Relaxed structures from a DFT study of interstitial Si near the interface of SiO2 on Si(001) (model 3)

They can include metastable forms and reference structures, such as a clean host or a free molecule. Learned potentials proposed many of the starting structures, and made any amorphous part.

A periodic cell (H6O69Si134, charge -2), relaxed in r2SCAN:
209
Lattice="10.8886 0 0 0 10.8886 0 0.5359 0.1607 30.0152" pbc="T T T"
O 2.822 8.2 0.108
O 8.338 2.719 0.223
Si 1.667 7.12 0.595
Si 3.932 9.323 0.614
Si 1.286 1.301 0.726
Si 4.394 4.106 0.681
Si 9.143 9.09 0.732
Si 7.264 1.591 0.78
Si 9.449 3.776 0.843
Si 7.464 7.38 0.754
Si 2.812 5.425 1.832
Si 2.842 0.04 1.945
Si 8.343 5.526 1.941
Si 0.1 8.217 1.943
Si 5.586 8.22 1.908
Si 5.697 2.777 2.06
Si 8.316 10.85 2.058
Si 0.06 2.631 2.178
Si 4.232 6.772 3.222
Si 4.246 1.383 3.302
Si 1.504 4.1 3.308
Si 9.738 6.793 3.341
Si 1.473 9.568 3.313
Si 7.012 4.173 3.375
Si 6.86 9.574 3.368
Si 9.642 1.259 3.488
Si 2.883 2.745 4.641
Si 2.872 8.155 4.582
Si 8.31 8.18 4.62
Si 5.553 0.042 4.722
Si 8.313 2.738 4.709
Si 0.18 5.443 4.702
Si 5.574 5.476 4.661
Si 0.165 10.847 4.763
Si 1.527 1.377 6.017
Si 4.238 4.099 6.016
Si 9.7 4.073 6.041
Si 1.548 6.822 6.019
Si 6.962 6.828 5.989
Si 4.196 9.511 6.003
Si 6.942 1.394 6.06
Si 9.662 9.494 6.055
Si 8.316 5.458 7.329
Si 5.596 8.168 7.338
Si 0.167 2.708 7.378
Si 5.591 2.757 7.387
Si 2.894 5.456 7.377
Si 0.164 8.153 7.378
Si 2.854 10.883 7.353
Si 8.32 10.897 7.382
Si 4.218 1.362 8.679
Si 1.526 4.073 8.709
Si 6.974 4.125 8.719
Si 4.267 6.819 8.732
Si 9.681 6.787 8.698
Si 1.515 9.531 8.739
Si 6.953 9.51 8.701
Si 9.693 1.361 8.751
Si 11.054 5.437 10.026
Si 8.317 8.135 10.05
Si 5.573 10.885 9.992
Si 2.885 2.711 10.056
Si 8.344 2.778 10.066
Si 5.625 5.462 10.101
Si 2.911 8.187 10.082
Si 11.039 10.864 10.113
Si 6.911 1.38 11.292
Si 1.554 1.345 11.433
Si 4.25 4.068 11.413
Si 9.72 4.138 11.449
Si 1.522 6.787 11.361
Si 9.674 9.453 11.428
Si 4.288 9.565 11.442
Si 6.999 6.8 11.486
Si 8.239 10.91 12.595
Si 5.585 2.657 12.739
Si 0.227 2.762 12.737
Si 2.897 5.459 12.719
Si 10.973 7.978 12.764
Si 5.677 8.232 12.803
Si 2.91 10.885 12.827
Si 8.331 5.424 12.883
Si 9.631 1.366 13.864
Si 4.24 6.864 14.042
Si 1.492 9.404 13.975
Si 6.925 3.961 14.119
Si 1.602 4.095 14.133
Si 4.266 1.379 14.232
Si 7.024 9.65 14.16
Si 9.538 6.75 14.467
Si 10.669 10.549 15.017
Si 8.987 8.919 15.228
Si 5.673 5.525 15.306
Si 8.354 2.568 15.408
Si 2.793 8.102 15.416
Si 3.01 2.852 15.608
Si 11.091 5.322 15.564
Si 5.618 10.908 15.619
Si 7.683 6.19 16.157
O 11.071 0.254 16.502
O 2.112 2.017 16.726
Si 10.037 3.545 16.684
Si 4.017 9.562 16.74
Si 4.205 4.535 16.8
Si 1.777 6.511 16.849
Si 7.268 1.134 16.962
Si 0.567 1.698 17.137
O 3.016 5.546 17.352
H 3.084 10.508 17.418
Si 8.649 9.26 17.495
O 8.187 10.842 17.675
H 9.573 3.897 18.046
Si 7.161 7.551 17.976
O 5.055 4.096 18.133
O 6.849 2.163 18.173
O 1.115 7.176 18.196
O 9.997 8.927 18.393
Si 5.194 8.612 18.491
O 0.472 1.396 18.723
Si 6.325 3.495 18.928
Si 10.712 7.618 19.053
O 7.508 4.581 19.213
O 9.713 6.335 19.186
O 5.612 9.994 19.314
Si 8.109 6.092 19.5
O 4.415 7.67 19.602
Si 10.932 1.27 20.245
O 5.764 3.036 20.374
O 9.322 1.14 20.509
O 11.212 8.127 20.52
Si 5.553 10.417 20.863
O 0.713 10.803 20.868
O 0.555 2.619 20.954
O 4.557 0.772 21.078
O 3.191 2.986 21.052
O 8.051 6.299 21.129
Si 4.508 7.672 21.213
Si 4.649 2.366 21.314
O 7.028 10.855 21.34
Si 10.968 9.427 21.448
Si 8.586 0.2 21.61
O 1.569 4.98 21.562
O 9.363 9.663 21.629
Si 1.755 3.357 21.714
O 3.022 7.307 21.726
O 4.99 9.145 21.712
O 5.547 6.582 21.806
Si 7.002 6.106 22.328
Si 2.316 6.076 22.482
O 5.136 2.615 22.841
O 6.985 4.544 22.768
O 0.748 9.149 22.896
O 8.731 0.909 23.057
O 1.624 2.832 23.233
O 3.504 5.25 23.219
O 1.317 6.663 23.603
O 7.424 7 23.619
Si 6.186 3.49 23.696
H 2.115 3.26 23.942
Si 0.565 8.025 24.038
O 9.894 7.686 24.184
Si 8.098 1.16 24.51
O 7.177 2.491 24.485
O 5.361 4.349 24.794
Si 3.946 5.11 24.754
Si 8.502 7.206 24.805
O 7.218 10.741 24.935
O 2.764 4.193 25.383
O 4.059 6.574 25.405
O 1.147 8.555 25.438
O 9.331 1.422 25.524
O 8.709 5.785 25.566
H 2.736 10.511 25.706
O 7.999 8.357 25.836
O 5.462 8.824 25.787
Si 6.907 9.547 25.993
O 0.738 2.695 26.203
Si 2.08 9.422 26.44
Si 4.54 7.677 26.487
Si 10.136 2.224 26.669
Si 2.016 3.561 26.668
O 9.318 3.585 27.014
Si 8.943 5.164 27.042
O 3.221 8.423 27.054
O 3.088 2.601 27.394
O 5.221 4.188 27.469
O 6.947 10.229 27.458
O 1.622 4.806 27.6
O 5.38 6.861 27.615
O 1.151 10.051 27.598
O 5.369 1.475 27.736
O 10.155 6.011 27.731
O 10.316 1.186 27.899
O 7.565 5.341 27.855
Si 4.544 2.827 28.058
Si 5.991 5.455 28.159
Si 6.141 0.267 28.512
Si 0.571 5.538 28.583
Si 11.012 10.783 28.61
O 9.925 9.712 29.155
O 1.367 6.754 29.277
H 7.711 7.3 29.335
O 5.079 10.21 29.28
O 7.196 0.97 29.491
O 4.41 3.098 29.643
O 10.94 4.436 29.625
H 2.321 2.366 29.704
O 5.764 5.351 29.757
O 0.893 0.362 29.941

A periodic cell (H6O69Si134, charge -2), relaxed in r2SCAN:
209
Lattice="10.8886 0 0 0 10.8886 0 0.5359 0.1607 30.0152" pbc="T T T"
O 2.84 8.249 0.129
O 8.324 2.758 0.244
Si 4.439 4.103 0.642
Si 1.704 7.151 0.625
Si 3.959 9.363 0.636
Si 1.325 1.317 0.685
Si 7.282 1.598 0.801
Si 7.487 7.425 0.797
Si 9.19 9.113 0.774
Si 9.422 3.813 0.896
Si 2.861 5.446 1.825
Si 5.605 8.272 1.94
Si 2.861 0.09 1.962
Si 8.335 5.569 2.002
Si 0.131 8.245 1.991
Si 5.7 2.794 2.075
Si 8.349 10.883 2.091
Si 0.066 2.631 2.157
Si 4.242 6.824 3.245
Si 4.239 1.439 3.34
Si 1.509 4.131 3.288
Si 1.48 9.637 3.346
Si 6.983 4.227 3.409
Si 9.738 6.847 3.393
Si 6.868 9.633 3.402
Si 9.648 1.319 3.525
Si 2.884 8.223 4.601
Si 5.559 0.109 4.747
Si 2.873 2.816 4.668
Si 8.312 2.813 4.73
Si 0.199 5.487 4.708
Si 5.57 5.552 4.706
Si 8.307 8.245 4.663
Si 0.17 0.029 4.804
Si 4.216 4.187 6.048
Si 1.548 6.896 6.025
Si 4.195 9.591 6.034
Si 1.515 1.47 6.068
Si 6.932 1.481 6.081
Si 9.699 4.155 6.067
Si 6.95 6.916 6.051
Si 9.644 9.579 6.087
Si 2.86 0.088 7.379
Si 8.307 0.11 7.403
Si 0.154 2.82 7.426
Si 5.578 2.849 7.399
Si 8.324 5.54 7.369
Si 2.886 5.559 7.404
Si 0.161 8.237 7.375
Si 5.586 8.28 7.393
Si 4.201 1.484 8.714
Si 6.962 4.203 8.744
Si 9.688 6.897 8.726
Si 1.49 9.633 8.74
Si 9.655 1.478 8.782
Si 1.513 4.206 8.757
Si 4.241 6.929 8.776
Si 6.928 9.659 8.757
Si 8.328 8.277 10.033
Si 11.036 0.115 10.097
Si 5.551 0.167 10.061
Si 2.875 2.843 10.083
Si 8.297 2.861 10.123
Si 5.622 5.562 10.099
Si 11.042 5.566 10.086
Si 2.867 8.315 10.097
Si 1.512 1.5 11.446
Si 4.249 4.195 11.441
Si 1.514 6.932 11.441
Si 7.003 6.937 11.428
Si 9.645 9.642 11.412
Si 4.198 9.738 11.442
Si 6.854 1.533 11.453
Si 9.693 4.232 11.46
Si 8.216 0.112 12.68
Si 11.016 8.297 12.749
Si 5.63 8.368 12.662
Si 11.056 2.869 12.782
Si 2.914 5.576 12.757
Si 8.357 5.6 12.823
Si 2.864 0.204 12.855
Si 5.529 2.878 12.897
Si 9.543 1.499 13.965
Si 4.307 7.031 13.995
Si 1.586 4.212 14.141
Si 1.449 9.677 14.095
Si 6.918 9.674 14.12
Si 6.963 4.268 14.18
Si 9.722 6.98 14.197
Si 4.157 1.552 14.356
Si 10.847 0.133 15.299
Si 2.91 8.335 15.32
Si 5.749 5.86 15.408
Si 8.311 2.84 15.467
Si 11.152 5.6 15.471
Si 8.329 8.381 15.492
Si 5.588 0.107 15.553
Si 2.978 3.135 15.743
O 0.809 1.317 16.067
Si 9.886 4.067 16.713
Si 4.257 4.789 16.744
Si 1.909 6.791 16.724
Si 4.184 9.581 16.812
Si 9.41 9.985 16.802
Si 7.172 1.276 16.858
Si 7.086 7.056 16.952
O 2.168 2.929 17.233
Si 0.626 2.386 17.273
O 3.091 5.813 17.316
O 8.305 0.188 17.375
H 3.3 10.443 17.659
O 5.165 4.272 18.008
Si 8.75 5.702 18.041
O 1.364 7.67 17.999
O 10.159 9.367 18.139
O 6.474 1.957 18.187
Si 5.573 8.393 18.299
O 11.099 1.497 18.571
O 9.886 6.779 18.551
Si 10.862 8.027 18.724
Si 5.805 3.19 18.999
O 6.01 9.7 19.246
O 4.966 7.332 19.414
O 4.614 2.729 19.975
O 6.911 3.844 19.976
Si 10.797 1.297 20.132
Si 8.288 4.713 20.063
O 11.184 8.262 20.296
O 9.207 1.126 20.448
H 9.386 3.824 20.464
O 0.647 10.857 20.714
Si 5.652 10.173 20.761
O 0.466 2.602 20.866
O 4.484 0.383 20.985
Si 4.751 7.384 21.018
O 8.179 5.85 21.251
O 3.202 7.038 21.333
Si 10.944 9.476 21.325
Si 4.343 1.956 21.354
O 1.75 4.781 21.394
O 6.988 10.816 21.382
Si 8.548 0.183 21.597
O 5.138 8.862 21.559
O 9.347 9.661 21.575
O 5.686 6.346 21.816
O 2.872 2.346 21.869
Si 1.517 3.237 21.886
Si 2.433 5.964 22.255
Si 7.1 5.902 22.445
O 5.402 2.347 22.517
O 0.762 9.163 22.74
O 8.751 0.894 23.031
O 6.974 4.414 23.055
O 3.536 5.203 23.155
O 0.829 3.193 23.344
O 1.394 6.686 23.256
O 7.554 6.931 23.612
Si 6.112 3.209 23.682
Si 0.666 7.996 23.858
H 1.325 3.513 24.104
O 10.02 7.628 24.154
Si 8.154 1.057 24.518
O 7.076 2.256 24.549
O 5.038 3.842 24.713
Si 3.894 4.973 24.696
Si 8.639 7.126 24.801
O 7.399 10.569 24.938
O 1.351 8.5 25.219
O 4.327 6.386 25.341
O 2.557 4.361 25.378
O 9.4 1.421 25.481
O 8.845 5.69 25.528
O 5.578 8.719 25.765
H 2.867 10.447 25.763
O 8.121 8.231 25.878
Si 7.025 9.426 26.025
O 0.81 2.66 26.262
Si 4.662 7.546 26.428
Si 2.174 9.303 26.367
Si 10.197 2.169 26.67
Si 2.075 3.562 26.704
O 3.289 8.244 26.936
O 9.383 3.524 27.049
Si 9.079 5.121 27.028
O 3.28 2.632 27.219
O 5.469 4.146 27.419
O 1.157 9.862 27.499
O 7.009 10.15 27.473
O 10.338 5.965 27.624
O 5.486 6.809 27.614
O 5.481 1.439 27.709
O 10.377 1.069 27.841
O 1.752 4.676 27.809
O 7.737 5.392 27.875
Si 4.695 2.824 27.981
Si 6.152 5.431 28.161
Si 6.215 0.228 28.515
Si 0.652 5.53 28.631
Si 11.112 10.685 28.553
O 10.016 9.683 29.191
O 1.419 6.779 29.296
O 5.116 10.217 29.286
H 7.738 7.35 29.375
O 7.256 0.939 29.507
O 4.47 3.129 29.553
H 2.367 2.445 29.716
O 10.879 4.532 29.685
O 5.878 5.321 29.749
O 1.092 0.33 29.794

A periodic cell (H6O69Si134), relaxed in r2SCAN:
209
Lattice="10.8886 0 0 0 10.8886 0 0.5359 0.1607 30.0152" pbc="T T T"
O 2.808 8.198 0.116
O 8.324 2.721 0.226
Si 1.649 7.115 0.575
Si 3.921 9.325 0.594
Si 1.264 1.294 0.706
Si 4.379 4.104 0.664
Si 7.445 7.375 0.727
Si 9.129 9.09 0.708
Si 7.249 1.588 0.76
Si 9.439 3.782 0.822
Si 2.798 5.423 1.824
Si 2.826 0.04 1.934
Si 8.323 5.527 1.932
Si 0.086 8.214 1.932
Si 5.575 8.216 1.895
Si 5.68 2.773 2.05
Si 8.302 10.848 2.046
Si 0.052 2.638 2.165
Si 4.222 6.767 3.21
Si 4.232 1.378 3.293
Si 1.492 4.101 3.301
Si 9.722 6.791 3.334
Si 1.459 9.566 3.301
Si 6.996 4.167 3.363
Si 6.846 9.57 3.356
Si 9.635 1.259 3.47
Si 2.869 2.74 4.643
Si 2.859 8.151 4.58
Si 8.291 8.176 4.63
Si 5.541 0.036 4.718
Si 8.303 2.732 4.707
Si 0.166 5.441 4.7
Si 5.562 5.47 4.66
Si 0.151 10.843 4.758
Si 1.513 1.37 6.015
Si 4.227 4.093 6.016
Si 9.69 4.067 6.038
Si 1.536 6.816 6.015
Si 6.94 6.822 5.995
Si 4.185 9.507 5.999
Si 6.93 1.387 6.055
Si 9.65 9.493 6.053
Si 8.306 5.451 7.334
Si 5.576 8.165 7.349
Si 0.155 2.702 7.383
Si 5.583 2.75 7.39
Si 2.882 5.451 7.383
Si 0.153 8.149 7.379
Si 2.843 10.877 7.354
Si 8.307 10.892 7.387
Si 4.207 1.355 8.68
Si 1.518 4.062 8.713
Si 6.968 4.116 8.723
Si 4.25 6.81 8.747
Si 9.676 6.776 8.7
Si 1.504 9.524 8.739
Si 6.939 9.507 8.706
Si 9.684 1.352 8.755
Si 11.039 5.418 10.036
Si 8.309 8.127 10.043
Si 5.559 10.884 10
Si 2.88 2.702 10.062
Si 8.334 2.767 10.073
Si 5.621 5.453 10.106
Si 2.889 8.181 10.096
Si 11.036 10.861 10.113
Si 6.893 1.383 11.298
Si 1.549 1.336 11.438
Si 4.248 4.059 11.413
Si 1.511 6.76 11.377
Si 9.648 9.461 11.415
Si 4.268 9.564 11.444
Si 9.719 4.107 11.461
Si 6.998 6.796 11.481
Si 8.218 10.906 12.594
Si 2.904 5.44 12.734
Si 10.973 8.012 12.745
Si 0.229 2.737 12.763
Si 5.575 2.659 12.752
Si 5.667 8.233 12.789
Si 2.904 10.887 12.838
Si 8.335 5.409 12.868
Si 9.61 1.339 13.88
Si 4.258 6.855 14.038
Si 1.506 9.382 13.995
Si 6.941 3.957 14.116
Si 1.615 4.076 14.145
Si 4.27 1.371 14.247
Si 6.994 9.654 14.154
Si 9.653 6.72 14.387
Si 10.67 10.514 15.035
Si 5.731 5.563 15.304
Si 8.924 8.878 15.251
Si 8.36 2.562 15.429
Si 2.82 8.088 15.43
Si 3.036 2.858 15.621
Si 11.127 5.304 15.589
Si 5.618 10.909 15.637
Si 7.762 6.34 16.178
O 11.089 0.253 16.489
O 2.136 2.034 16.743
Si 10.065 3.526 16.697
Si 4.013 9.572 16.749
Si 4.247 4.557 16.819
Si 1.802 6.513 16.872
Si 7.266 1.136 16.983
Si 0.595 1.686 17.157
O 3.052 5.557 17.356
H 3.06 10.513 17.4
Si 8.654 9.265 17.532
O 8.208 10.848 17.669
H 9.594 3.903 18.048
O 5.094 4.109 18.136
Si 7.157 7.597 18.07
O 6.852 2.157 18.193
O 1.14 7.175 18.21
O 10.031 8.92 18.357
Si 5.162 8.642 18.525
O 0.481 1.359 18.724
Si 6.348 3.495 18.953
O 7.545 4.593 19.141
Si 10.738 7.629 19.068
O 9.73 6.348 19.185
O 5.591 10.03 19.31
Si 8.143 6.082 19.529
O 4.388 7.695 19.617
Si 10.953 1.284 20.263
O 5.798 3.074 20.402
O 9.343 1.163 20.515
O 11.223 8.156 20.522
O 0.587 2.655 20.909
Si 5.557 10.449 20.87
O 0.733 10.824 20.897
O 3.217 3.034 21.034
O 4.57 0.81 21.074
O 8.062 6.268 21.141
Si 4.506 7.698 21.235
Si 4.662 2.401 21.33
O 7.045 10.873 21.307
Si 10.98 9.448 21.473
Si 8.597 0.221 21.614
O 1.58 5.011 21.559
O 9.373 9.682 21.625
Si 1.775 3.389 21.699
O 5 9.173 21.711
O 5.563 6.604 21.784
O 3.026 7.337 21.756
Si 6.999 6.112 22.344
Si 2.323 6.094 22.502
O 6.976 4.555 22.785
O 5.134 2.634 22.859
O 0.75 9.151 22.915
O 8.721 0.927 23.058
O 1.636 2.834 23.204
O 3.516 5.264 23.222
O 1.32 6.669 23.623
O 7.425 7.022 23.614
Si 6.184 3.502 23.722
H 2.119 3.247 23.928
Si 0.564 8.028 24.06
O 9.894 7.685 24.194
Si 8.086 1.162 24.516
O 7.174 2.498 24.503
O 5.361 4.365 24.815
Si 3.938 5.113 24.764
Si 8.498 7.213 24.811
O 7.203 10.74 24.921
O 2.758 4.179 25.37
O 4.03 6.573 25.426
O 9.316 1.407 25.536
O 1.139 8.561 25.46
O 8.685 5.785 25.563
H 2.725 10.525 25.711
O 7.993 8.363 25.841
O 5.452 8.819 25.776
Si 6.894 9.547 25.98
O 0.721 2.692 26.188
Si 2.079 9.434 26.449
Si 4.529 7.684 26.49
Si 10.123 2.224 26.666
Si 1.998 3.558 26.651
O 9.306 3.585 27.015
Si 8.921 5.161 27.035
O 3.221 8.442 27.069
O 3.061 2.603 27.398
O 6.929 10.232 27.446
O 5.19 4.197 27.475
O 1.601 4.81 27.577
O 5.372 6.872 27.622
O 1.155 10.06 27.618
O 5.351 1.483 27.732
O 10.127 6.014 27.734
O 10.311 1.199 27.91
O 7.547 5.331 27.859
Si 4.519 2.83 28.051
Si 5.973 5.459 28.152
Si 6.124 0.271 28.491
Si 0.554 5.54 28.559
Si 10.997 10.787 28.605
O 9.903 9.711 29.14
O 1.351 6.754 29.264
H 7.702 7.298 29.308
O 5.064 10.216 29.272
O 7.181 0.965 29.482
O 4.389 3.092 29.644
O 10.938 4.441 29.619
H 2.297 2.339 29.669
O 5.748 5.354 29.757
O 0.848 0.348 29.968

A periodic cell (H6O69Si134, charge +2), relaxed in HSE06:
209
Lattice="10.8886 0 0 0 10.8886 0 0.5359 0.1607 30.0152" pbc="T T T"
O 2.825 8.204 0.181
O 8.314 2.733 0.275
Si 1.681 7.114 0.642
Si 1.292 1.257 0.706
Si 4.385 4.099 0.654
Si 3.936 9.326 0.658
Si 7.252 1.586 0.796
Si 7.457 7.383 0.788
Si 9.153 9.089 0.758
Si 9.436 3.776 0.883
Si 2.826 5.42 1.865
Si 2.83 0.041 1.988
Si 8.32 5.529 1.986
Si 0.096 8.214 1.984
Si 5.583 8.217 1.951
Si 5.663 2.77 2.069
Si 8.307 10.851 2.085
Si 0.054 2.595 2.176
Si 4.219 1.396 3.336
Si 1.482 4.091 3.309
Si 4.22 6.779 3.26
Si 6.965 4.182 3.392
Si 9.711 6.804 3.378
Si 1.447 9.585 3.351
Si 6.841 9.585 3.395
Si 9.624 1.268 3.515
Si 2.847 8.17 4.618
Si 5.531 0.056 4.749
Si 2.849 2.76 4.678
Si 8.283 2.755 4.73
Si 0.16 5.444 4.716
Si 5.55 5.491 4.71
Si 8.276 8.19 4.667
Si 0.136 10.863 4.81
Si 4.197 4.123 6.05
Si 1.51 6.835 6.034
Si 6.92 6.853 6.045
Si 4.166 9.539 6.031
Si 1.487 1.407 6.063
Si 6.906 1.418 6.079
Si 9.665 4.099 6.06
Si 9.615 9.516 6.086
Si 8.275 0.04 7.411
Si 5.551 2.778 7.41
Si 11.009 2.753 7.423
Si 2.851 5.488 7.41
Si 8.284 5.473 7.374
Si 5.552 8.212 7.391
Si 11.007 8.167 7.392
Si 2.825 10.913 7.387
Si 4.176 1.407 8.717
Si 6.928 4.136 8.748
Si 9.645 6.814 8.734
Si 1.454 9.56 8.735
Si 9.633 1.401 8.774
Si 1.483 4.123 8.754
Si 4.208 6.858 8.768
Si 6.894 9.583 8.753
Si 8.275 8.191 10.049
Si 5.514 0.075 10.073
Si 2.845 2.759 10.092
Si 8.264 2.777 10.119
Si 5.578 5.491 10.106
Si 11.003 5.473 10.093
Si 2.828 8.233 10.098
Si 11.008 10.925 10.101
Si 1.505 1.389 11.45
Si 6.823 1.45 11.438
Si 4.206 4.125 11.443
Si 1.475 6.843 11.427
Si 6.934 6.865 11.448
Si 4.153 9.646 11.448
Si 9.612 9.554 11.397
Si 9.664 4.12 11.464
Si 10.994 8.214 12.742
Si 5.535 8.274 12.715
Si 8.172 10.904 12.663
Si 11.044 2.738 12.78
Si 2.86 5.494 12.77
Si 8.306 5.498 12.8
Si 2.837 0.094 12.901
Si 5.481 2.782 12.886
Si 9.57 1.322 13.94
Si 1.568 4.081 14.131
Si 6.917 4.167 14.147
Si 4.193 6.946 14.065
Si 9.678 6.877 14.135
Si 1.435 9.539 14.137
Si 6.835 9.629 14.103
Si 4.142 1.464 14.377
Si 8.319 2.709 15.343
Si 11.116 5.496 15.399
Si 5.668 5.73 15.396
Si 8.268 8.294 15.37
Si 10.832 10.846 15.357
Si 2.819 8.224 15.49
Si 5.579 10.959 15.619
Si 2.958 3.032 15.776
O 0.767 1.171 16.095
Si 9.905 3.902 16.591
Si 7.288 1.212 16.83
Si 4.224 4.684 16.81
Si 1.786 6.579 16.81
Si 6.973 7.053 16.841
Si 9.336 9.764 16.797
Si 4.159 9.548 16.861
O 2.129 2.809 17.246
Si 0.613 2.235 17.294
O 3.029 5.67 17.383
O 8.331 10.942 17.366
Si 8.499 5.449 17.653
H 3.308 10.397 17.751
O 6.887 2.148 18.144
O 5.184 4.206 18.082
O 0.942 7.085 18.141
O 9.81 8.835 18.107
Si 5.57 8.395 18.333
O 11.022 1.402 18.581
Si 6.325 3.445 18.879
Si 10.56 7.664 18.891
O 9.427 6.278 19.016
O 7.688 4.598 19.067
O 6.155 9.685 19.186
O 4.947 7.382 19.457
Si 10.897 1.223 20.177
Si 8.81 5.224 20.227
O 5.904 3.144 20.372
O 10.903 8.055 20.396
O 4.784 0.744 20.572
O 9.33 1.204 20.613
H 9.78 4.203 20.587
Si 5.731 10.318 20.634
O 0.644 10.673 20.6
O 0.75 2.501 20.786
O 3.344 2.868 20.996
Si 4.676 7.57 21.055
Si 4.803 2.243 21.195
O 8.165 6.077 21.364
O 3.161 7.125 21.384
O 4.949 9.13 21.416
Si 10.89 9.388 21.357
O 7.055 10.841 21.361
O 1.676 4.859 21.451
Si 1.902 3.246 21.636
Si 8.588 0.232 21.696
O 9.336 9.689 21.653
O 5.699 6.638 21.878
Si 2.424 6.016 22.313
Si 7.017 6.035 22.552
O 5.313 2.329 22.717
O 0.777 9.099 22.719
O 6.879 4.477 22.918
O 8.721 0.926 23.125
O 1.723 2.709 23.132
O 3.572 5.247 23.143
O 1.399 6.687 23.348
Si 6.114 3.297 23.747
O 7.513 6.958 23.75
H 1.973 3.223 23.907
Si 0.656 8.007 23.918
O 10 7.645 24.166
Si 8.107 1.111 24.608
O 7.141 2.406 24.586
Si 3.874 5.038 24.714
O 5.115 4.02 24.769
Si 8.644 7.191 24.9
O 7.277 10.663 24.984
O 2.565 4.295 25.305
O 1.317 8.566 25.253
O 4.188 6.466 25.364
O 9.345 1.409 25.583
O 8.853 5.759 25.614
O 5.565 8.714 25.779
H 2.808 10.534 25.781
O 8.135 8.347 25.907
Si 6.972 9.479 26.053
O 0.748 2.67 26.218
Si 2.141 9.382 26.397
Si 4.601 7.594 26.46
Si 10.167 2.194 26.727
Si 2.009 3.573 26.651
O 3.264 8.343 26.973
O 9.362 3.556 27.096
Si 9.017 5.141 27.106
O 3.176 2.652 27.258
O 5.361 4.144 27.459
O 1.117 9.906 27.531
O 6.937 10.178 27.505
O 5.401 6.808 27.627
O 1.652 4.749 27.676
O 5.372 1.443 27.763
O 10.216 5.997 27.789
O 10.381 1.128 27.921
O 7.634 5.374 27.884
Si 4.588 2.829 28.019
Si 6.056 5.429 28.174
Si 6.143 0.245 28.542
Si 0.616 5.514 28.644
Si 11.063 10.697 28.588
O 9.953 9.681 29.189
O 1.414 6.73 29.328
O 5.084 10.213 29.34
H 7.705 7.312 29.371
O 7.202 0.956 29.514
O 4.37 3.137 29.594
H 2.339 2.346 29.711
O 10.953 4.449 29.704
O 5.8 5.328 29.769
O 1.009 0.264 29.887
